* potassium rubidium cadmium phosphide (K<sub>2</sub>Rb<sub>2</sub>CdP<sub>2</sub>) (R3m): r2SCAN+D3(BJ) (remark: doubtful: it includes the strain energy of another functional's geometry) mixing energy relative to Rb<sub>4</sub>CdP<sub>2</sub> and K<sub>4</sub>CdP<sub>2</sub> in the R-3m structure 7.267 meV atom⁻¹